With DFT-r2SCAN, we obtain for Zr₃Cu₄Si₄ in Immm, No. 71 a bare plasma frequency ω_pl of 3.45 eV, a Fermi velocity v_F (rms) of 3.92 ×10⁵ m/s, a ρ_0λ product of 18.3 ×10⁻¹⁶ Ω m², a minimum plasma energy ħω_p of 3.16 eV, a largest principal plasma frequency of 3.87 eV and a resistivity scaling figure of merit ρλ for the best axis of 14.1 ×10⁻¹⁶ Ω m².

Calculations on Pd₂HfSn in Pmmn, No. 59 with DFT-r2SCAN yield a stiffness coefficient c11 of 241 GPa, a stiffness coefficient c12 of 143 GPa, a stiffness coefficient c13 of 96.2 GPa, a stiffness coefficient c22 of 188 GPa, a stiffness coefficient c23 of 151 GPa and a stiffness coefficient c33 of 236 GPa.

Calculations on EuBiO2I in P21/m with DFT-r2SCAN yield a m(Eu) of 6.67 μ_B.

With r²SCAN+rVV10, we obtain for Tl₃Y₃HfS₈ in R3̄m, No. 166 a V_zz(Tl) of -8.95 ×10²¹ V/m², a Tl quadrupolar asymmetry parameter η_Q of 0.09, a V_zz(Y) of 2.74 ×10²¹ V/m², an Y quadrupolar asymmetry parameter η_Q of 0.18, a V_zz(Hf) of 0.81 ×10²¹ V/m² and a Hf quadrupolar asymmetry parameter η_Q of 0.00.

Calculations on K4TcO5 in I4 with DFT-r2SCAN yield an energy above the hull (EAH) of 0.0 meV/atom, an energy of cohesion of 4.11 eV atom⁻¹ and a density of 3.17 g/cc.

Calculations on PdPt3Sb8 in R-3 with DFT-r2SCAN yield a ratio of absorption cross-section to particle volume for a small sphere suspended in water at wavelengths of 400 to 700 nm of 7.9 μm²/μm³ and a ratio of absorption cross-section to particle volume for a small sphere suspended in water at wavelengths of 700 to 1350 nm of 2.2 μm²/μm³.

Calculations on TiRuRhZn in P4mm, No. 99 with DFT-r2SCAN yield an unscreened Drude ħω_p of 4.62 eV, a minimum unscreened plasma energy over polarizations of 4.41 eV, a lowest plasmon frequency of 12.78 eV, a percentage of solar radiation absorbed by an opaque slab of 44 %, a visible light transmittance of a 10 nm film of 17 % and a spectral extent of optical hyperbolicity of 0.00 eV.

With DFT-r2SCAN, we obtain for LaIrPtAl₅ in Imm2, No. 44 a G-modulus of 56.5 GPa, a Young's modulus E of 143 GPa, a Poisson's coefficient ν of 0.27, a density of 7.36 g/cc, a bulk modulus B of 102 GPa and a universal elastic anisotropy index of 0.20.

With DFT-r2SCAN, we obtain for Th2Zn17-type Th₂Co₁₇ a m(Th) of -0.38 μ_B.

With r²SCAN+rVV10, we obtain for La₂NiBeI in P6̄m2, No. 187 a maximum iodine nuclear quadrupole resonance (NQR) frequency of 62.0 MHz.

With DFT-r2SCAN, we obtain for SrLaIn in P3m1, No. 156 a density of states at the Fermi level of 0.20 per eV per atom.

With DFT-r2SCAN, we obtain for KLiZnSe₂ in I4̄m2, No. 119 a NN Li–Se separation of 2.51 Å, a NN Zn–Se separation of 2.51 Å and a NN K–Se separation of 3.52 Å.